## Al3Cu in P4/mmm
DFT-r2SCAN results
density of states within about 0.4 eV of the Fermi level: 0.320 states/eV per atom